1. Li₃Ti₃Ir₃SnSi₂ in Imm2: PBEsol calculated smallest direct gap 1.105 eV
2. CaAg₃B in P6̄m2: MACE-MPA-0 (machine-learned potential) Voigt–Reuss–Hill shear modulus 17.68 GPa, Young's modulus (Voigt–Reuss–Hill average) 48.37 GPa, elastic tensor component C11 104.1 GPa, elastic tensor component C12 46.11 GPa, elastic tensor component C13 41.35 GPa, elastic tensor component C33 86.14 GPa
3. AgBC₄N₄ (silver tetracyanoborate) in P4̄3m, +2.25% strain along [111], no Poisson relaxation: PBEsol (remark: without LO-TO splitting) highest phonon wavenumber at q = 0 (without LO–TO splitting) 2261 cm⁻¹
4. BaCaMg in I4mm: r²SCAN length of lattice vector a 4.183 angstrom, c lattice constant 14.49 angstrom, crystallographic density D_x 2.642 g/cc, average nearest-neighbor distance ⟨d_NN⟩ 3.550 angstrom, d_min(Ba–first shell) 3.787 angstrom, longest Ba bond length in the first coordination shell 4.315 angstrom
5. Hg₃S₂Te in Imm2: PBEsol Voigt–Reuss–Hill shear modulus 14.54 GPa, Young's modulus (Voigt–Reuss–Hill average) 39.94 GPa, polycrystalline Poisson's ratio ν (Hill average) 0.373, polycrystalline longitudinal sound velocity 3.038 km s⁻¹, polycrystalline transverse sound velocity 1.365 km s⁻¹, elastic-constant Debye temperature T_D 150.7 K
6. MgSc₃O in Pm3̄m, applied [110]–[001] shear of +4.5%: PBEsol density of states N(E) averaged over approximately E_F ± 0.2 eV 0.576 states/eV per atom, energy difference ΔE with respect to the unstrained lattice 8.493 meV/atom, shear component of the stress tensor 3.424 GPa
7. Ca₂SF₂ in P3̄m1: PBEsol static k value 9
8. Sr₂InO₃F in P4/nmm, using the Ba₂InO₃F cell parameters: HISS calculated smallest direct gap 5.071 eV
9. Zn2SCl2 in P-3m1: PBEsol+D3 mean atomic volume 18 Å³ per atom
10. CrB-type YGe in Cmcm, +1.6% (001) biaxial strain, out-of-plane dimension fixed: r²SCAN (remark: without LO-TO splitting) highest phonon wavenumber at q = 0 (without LO–TO splitting) 199 cm⁻¹
11. CaSiGeO₅ in C2/c: TM (remark: doubtful: it includes the strain energy of another functional's geometry) formation energy referenced to the C2/c phases of CaGe₂O₅ and CaSi₂O₅ -30.99 meV/atom
12. Ti₅Cu₃ in P4̄m2: PBEsol magnetic moment 0.1 μB per atom
13. In₄As₃Bi in Amm2: r²SCAN incompressibility 50 GPa
14. Ag₂SiTe₃ in P2₁/c: PBEsol mean atomic volume 28 Å³ per atom
15. CsRbNa2Cd2O4 in Cm: HSE06 calculated bandgap 2.4 eV
16. Mg₂CdZnO₄ in I4̄2m: PBEsol formation energy -1.9 eV per atom
17. AgGaBr2I2 in P1: PBEsol relative permittivity ε_r (electronic contribution, averaged over directions) 4.113, orientationally averaged refractive index in the long-wavelength limit 2.028
18. CdGaAsO in R3m: LDA (remark: doubtful: it includes the strain energy of another functional's geometry) formation energy -0.8 eV per atom
19. CuAg₂C₃N₃S₃ in Cm, +3.6% (001) biaxial strain, out-of-plane dimension fixed: r²SCAN energy difference ΔE with respect to the unstrained lattice 8.612 meV/atom, mean in-plane stress (negative in compression) 1.708 GPa
20. Mn₂AuC in C2/m: HSE06 density of states N(E) averaged over approximately E_F ± 0.4 eV 0.274 states/eV per atom, spin polarization P close to the Fermi level 3.09 %, largest single-site spin moment (m_max) 3.542 μB
21. MoSi2C3 in I-4m2: PBEsol mean atomic volume 11 Å³ per atom
22. Ga4BAs5 in I-4m2, -1% uniaxial strain along [100]: r²SCAN energy difference ΔE with respect to the unstrained lattice 0.911 meV/atom, σ (uniaxial, tension positive) -1.416 GPa
23. alpha-NaFeO2-type SrHfN₂: HSE06 calculated smallest direct gap 1.807 eV
24. Mn₃ZnC in Pm3̄m, (110) biaxial strain, ε = -2.4%: MS-B86bl mean atomic volume 12 Å³ per atom
25. SiBr₂Cl in C2/m, at 0.5 GPa: GLLB-SC calculated bandgap 6.8 eV
26. MgHgTh2N4 in Pmm2: MACE-MPA-0 (machine-learned potential) mean atomic volume 17 Å³ per atom
27. Au₇Rh in Fm3̄m: r²SCAN mean atomic volume 17 Å³ per atom
28. SrCu in R3̄m, uniaxial [0001] strain of -1%: HSE06 (remark: without LO-TO splitting) highest phonon wavenumber at q = 0 (without LO–TO splitting) 160 cm⁻¹
29. black P in Cmce, -2.25% uniaxial strain along [100]: r²SCAN+D3(BJ) lowest ω_opt(Γ) (< 0 if imaginary) 135.9 cm⁻¹
30. Na₂Li₂Zn₂SeS₃ in Cm: HSE06 (remark: doubtful) harmonic average of the effective mass of holes over crystal directions 0.768 m_0
31. LaCuSb in P6₃/mmc: WC density of states N(E) averaged over approximately E_F ± 0.2 eV 0.849 states/eV per atom
32. CaInSCl in R3m: rVV10 incompressibility 24 GPa